slab model of the monoclinic HfO2 (100) surface (P21/c, free-standing, 3 cation layers), bare
functional: r2SCAN+rVV10
remark: not checked against measurements; it may have no barrier to the lower form; only metastable
surface stress fxx (x along the 5.18 Å cell edge, tensile > 0): 2.07 N/m
diagonal component of the surface stress tensor perpendicular to the 5.18 Å lattice vector (tension taken as positive): -1.55 N/m
absolute off-diagonal component of the surface stress tensor, with one axis along the 5.18 Å cell edge: 0.00 N/m

unsupported 4-cation-layer ZrO2 (110) slab cleaved from the centrosymmetric orthorhombic Pbcn phase, indexed on a 5.0 × 5.6 × 5.2 Å cell, with 2 H2O taken up on each face per 39 Å² cell
functional: r2SCAN+rVV10
remark: not checked against measurements; the Pbcn crystal isn't quite a minimum; it may have no barrier to the lower form; only metastable
surface stress fxx (x along the 5.18 Å cell edge, tensile > 0): 3.08 N/m
diagonal component of the surface stress tensor perpendicular to the 5.18 Å lattice vector (tension taken as positive): 4.34 N/m
absolute off-diagonal component of the surface stress tensor, with one axis along the 5.18 Å cell edge: 0.93 N/m